DFT results

We ran r2SCAN+rVV10 on C6H16F2N2O6SU [P-1] and found that its mean Bader charge (N) is -1.15 e, its mean Bader charge (H) is 0.21 e, its mean Bader charge (U) is 3.15 e, its mean Bader charge (C) is 0.11 e, its mean Bader charge (O) is -1.24 e and its mean Bader charge (S) is 4.08 e.
When Cu2In2Sn [C2/c] is calculated with r2SCAN, the mean Bader charge (Cu) is -0.32 e, the mean Bader charge (In) is 0.23 e and the mean Bader charge (Sn) is 0.18 e.
We ran r2SCAN on orthorhombic BaYScO4 [Pnma, #62] and found that its mean Bader charge (Ba) is 1.54 e, its mean Bader charge (Y) is 2.19 e, its mean Bader charge (Sc) is 2.03 e and its mean Bader charge (O) is -1.44 e.
When ThTa6Cl18 [R-3] is calculated with r2SCAN+rVV10, the mean Bader charge (Th) is 2.63 e, the mean Bader charge (Ta) is 1.43 e and the mean Bader charge (Cl) is -0.62 e.
We ran r2SCAN on tetragonal Sc5CoRu4 [P4/mmm, #123] and found that its mean Bader charge (Sc) is 1.47 e, its mean Bader charge (Co) is -1.26 e and its mean Bader charge (Ru) is -1.52 e.
We ran r2SCAN+U on triclinic CuSn(SO4)2 [P-1, #2] and found that its mean Bader charge (Cu) is 1.40 e, its mean Bader charge (Sn) is 1.60 e, its mean Bader charge (S) is 4.06 e and its mean Bader charge (O) is -1.39 e.
When rhombohedral NbMo2Te4Se2 [R3m, #160] is calculated with r2SCAN+rVV10, the mean Bader charge (Nb) is 1.54 e, the mean Bader charge (Mo) is 0.67 e, the mean Bader charge (Te) is -0.32 e and the mean Bader charge (Se) is -0.81 e.
We ran r2SCAN on monoclinic Sc4Nb2C3Bi3 [C2/c, #15] and found that its mean Bader charge (Sc) is 1.58 e, its mean Bader charge (Nb) is 1.29 e, its mean Bader charge (C) is -2.11 e and its mean Bader charge (Bi) is -0.85 e.
When Ca3AgGa2 [P4/mmm] is calculated with r2SCAN, the mean Bader charge (Ca) is 1.31 e, the mean Bader charge (Ag) is -1.28 e and the mean Bader charge (Ga) is -1.33 e.
We ran r2SCAN on orthorhombic ScPd6Ga [Cmmm, #65] and found that its mean Bader charge (Sc) is 1.66 e, its mean Bader charge (Pd) is -0.39 e and its mean Bader charge (Ga) is 0.67 e.
When cubic Fr2TlAlCl6 [Fm-3m, #225] is calculated with r2SCAN+rVV10, the mean Bader charge (Fr) is 0.89 e, the mean Bader charge (Tl) is 0.76 e, the mean Bader charge (Al) is 2.47 e and the mean Bader charge (Cl) is -0.84 e.
We ran r2SCAN on hexagonal Y2Pd7Al12 [P-6, #174] and found that its mean Bader charge (Y) is 1.72 e, its mean Bader charge (Pd) is -3.00 e and its mean Bader charge (Al) is 1.46 e.